| formula | space group | system | functional | remark | result | measured |
|---|---|---|---|---|---|---|
| cubic SbRh₃ | Pm-3m | - | PBEsol+DMFT | - | largest lasting moment of a d shell in the paramagnet 0.065 μB; largest instantaneous moment of a d shell 1.226 μB; mass enhancement of the quasiparticles 1.162 | - |
| tetragonal Ga₂SnBi₂ | I4/mmm | - | DFT-PBEsol | - | volume 25.5 Å³/atom | - |
| MoWFe2Pt4 | P4/mmm | 1 + 1 superlattice | DFT-HSE06 | - | magnetic moment 0.90 μB/atom | - |
| tetragonal LaCoBi₂ | P4/nmm | - | DFT-PBEsol | - | density of states within about 0.4 eV of the Fermi level 0.689 states/eV per atom; spin polarisation near the Fermi level -12.31 %; largest spin moment on one atom 0.969 μB | - |
| Mo2Ni3Pt3 | R-3m | 1 + 1 superlattice | DFT-r2SCAN | doubtful | largest spin moment on one atom 1.343 μB | - |
| HfAg | P4/nmm | - | DFT-r2SCAN | - | density of states within about 0.4 eV of the Fermi level 0.484 states/eV per atom | - |
| Y2FeAu | P4/mmm | - | DFT-HSE06 | doubtful: it includes the strain energy of another functional's geometry | formation energy -0.32 eV/atom | - |
| monoclinic Si₂Ge₂N₄SO | Cm | (1+1) SL | DFT-HSE06 | - | hole mass (harmonic mean over directions) 2.120 m_e | - |
| InCrFCl2 | P4/mmm | - | DFT-PBEsol | - | volume 19.9 Å³/atom | - |
| trigonal MnAsTe₂ | P-3m1 | (3+3) SL | DFT-r2SCAN | doubtful: it includes the strain energy of another functional's geometry | formation energy -0.11 eV/atom | - |
| tetragonal BaFeCoP₂ | I-4m2 | - | DFT-HSE06 | - | formation energy -0.54 eV/atom | - |
| MoSi2-type Ti₂Zn | I4/mmm | - | PBEsol+SOC | - | calculated band gap 0.00 eV | - |
| Li2Cd2Ag | P4/m | 1 + 1 superlattice | DFT-r2SCAN | doubtful | volume 17.7 Å³/atom | - |
| cubic Pt₃Au | Pm-3m | - | DFT-r2SCAN | - | density 20.51 g/cm³; mean distance to the nearest neighbour 2.818 Å; lattice constant a 3.986 Å; mean distance from Au to its 12 nearest neighbours 2.818 Å | - |
| hexagonal TiMgGa | P6₃/mmc | - | DFT-r2SCAN | - | density of states within about 0.4 eV of the Fermi level 0.588 states/eV per atom; shear modulus (Hill average) 63.10 GPa; Young's modulus (Hill average) 153.9 GPa; elastic constant C11 165.8 GPa; elastic constant C12 75.02 GPa; elastic constant C13 37.02 GPa | - |
| cubic perovskite strontium metasilicate | - | - | DFT-PBEsol | - | median energy of the optical transitions 11.40 eV | - |
| monoclinic CaMgNbN₃ | C2 | - | PET-MAD-S 1.6 (machine-learned potential) | - | formation energy -1.28 eV/atom | - |
| monoclinic HfZrB | P2/c | (2+2) SL | MACE-MPA-0 (machine-learned potential) | - | volume 16.6 Å³/atom | - |
| VSe2 | P-3m1 | - | sX-LDA | - | largest spin moment on one atom 2.032 μB | - |
| orthorhombic PdAl | Pnma | - | optB88-vdW | doubtful: it includes the strain energy of another functional's geometry | formation energy -0.76 eV/atom | PdAl (phase not stated): formation enthalpy = -39 kcal/mol (298 K) |
| rhombohedral Ba₄Pt₂CuAu | R3m | (2+2) SL | DFT-r2SCAN | - | volume 39.2 Å³/atom | - |
| tetragonal Y₄CdPdAg₂ | P4/mmm | (1+1) SL | DFT-HSE06 | doubtful: it includes the strain energy of another functional's geometry | formation energy -0.52 eV/atom | - |
| LaIr2AsSi | I4mm | - | WC | - | volume 17.8 Å³/atom | - |
| tetragonal Ti₂Fe₂Ir₂AlGa | P-4m2 | (2+2) SL | PET-OMat-S (machine-learned potential) | - | formation energy -0.71 eV/atom | - |
| tetragonal Mg₂Ag₂AsP | P4/nmm | (2+2) SL | DFT-r2SCAN | - | formation energy -0.34 eV/atom | - |
| Ca2CdZnSe2S2 | Pmm2 | 1 + 1 superlattice | SOGGA | - | volume 27.4 Å³/atom | - |
| tetragonal CaCoSn | P4/nmm | - | DFT (LDA) | - | magnetic moment 0.15 μB/atom | - |
| zinc-blende mercury selenide | F-43m | - | DFT-HSE06 | - | calculated band gap 0.00 eV | band gap = 0.0 eV (zero-gap material) |
| tetragonal Sc₂Te₃ (scandium(III) telluride) | I4₁md | - | DFT-HSE06 | - | density 3.629 g/cm³; mean distance to the nearest neighbour 2.766 Å; lattice constant a 8.197 Å; lattice constant c 12.88 Å; mean distance from Sc to its 4 nearest neighbours 2.802 Å | Sc2Te3 (hexagonal): density = 5.29 g/cm³ (298 K) |
| rhombohedral BaCa₂Zn₂CdIn | R-3m | (2+2) SL | PET-MAD-S 1.6 (machine-learned potential) | - | bulk modulus 30 GPa | - |
| orthorhombic InGa₂AsPSb | Pmn2₁ | (2+2) SL | PET-MAD-S 1.6 (machine-learned potential) | - | formation energy -0.32 eV/atom | - |
| tetragonal TaNbPd | P4/mbm | (1+1) SL | DFT-HSE06 | - | calculated band gap 0.00 eV | - |